{"compound": "freestanding HfO2 membrane with (001) faces and 6 cation layers, derived from the polar oIII polymorph (Pca2_1)", "system": "polar axis: c, cell area: 26 Å², HF uptake: 2 per face per cell, face labels: as-cut polarization", "method": "r2SCAN+rVV10", "remark": "not checked against measurements; the film left that phase as it relaxed, and what it became depends on the search; sensitive to the arrangement of H; the k-mesh can miss a band edge", "ionization energy at the positive polar face [eV]": 6.77, "IP on the negative side of the polarization [eV]": 6.42, "EA (positive polar face) [eV]": 2.04, "E_vac − E_CBM at the negative polar face [eV]": 1.70, "calculated electronic band gap (counting any surface states) [eV]": 4.73}